DFT results

isolated neutral Tc–W diatomic system, b = 0 trajectory on the lowest electronic state found, as a function of relative translational energy
functional: scalar-relativistic Hartree-Fock
remark: not checked against measurements; lacks spin-orbit coupling, which matters here
internuclear separation at closest approach for E = 3 eV: 1.945 Å
internuclear separation at closest approach for E = 10 eV: 1.642 Å
internuclear separation at closest approach for E = 30 eV: 1.401 Å
internuclear separation at closest approach for E = 100 eV: 1.158 Å